r²SCAN+rVV10 shifted to the HSE06 gap predicts that TaBa3NaS6 (R-3c) has a theoretical absorption onset energy minus bandgap of 0.04 eV, a photon energy at which the direct absorption coefficient reaches 10 μm⁻¹ of 2.46 eV, a direct optical absorption coefficient α at λ = 589 nm of 0.00 per μm and an ideal solar cell efficiency for a 0.5 μm thick absorber with direct absorption only of 17.6 %. r²SCAN+rVV10 shifted to the HSE06 gap predicts that BiMgBa2As (Cmc2_1) has a theoretical absorption onset energy minus bandgap of 0.27 eV, a photon energy at which the direct absorption coefficient reaches 10 μm⁻¹ of 2.01 eV, a direct optical absorption coefficient α at λ = 589 nm of 14 per μm and an ideal solar cell efficiency for a 0.5 μm thick absorber with direct absorption only of 20.7 %. r²SCAN shifted to the HSE06 gap predicts that AuO (P2_1/c) has a theoretical absorption onset energy minus bandgap of 0.38 eV, a photon energy at which the direct absorption coefficient reaches 10 μm⁻¹ of 1.60 eV, a direct optical absorption coefficient α at λ = 589 nm of 10 per μm and an ideal solar cell efficiency for a 0.5 μm thick absorber with direct absorption only of 21.2 %. r²SCAN shifted to the HSE06 gap predicts that SnSr2S5 (P2_12_12) has a theoretical absorption onset energy minus bandgap of 0.44 eV, a photon energy at which the direct absorption coefficient reaches 10 μm⁻¹ of 3.15 eV, a direct optical absorption coefficient α at λ = 589 nm of 0.00 per μm and an ideal solar cell efficiency for a 0.5 μm thick absorber with direct absorption only of 8.3 %.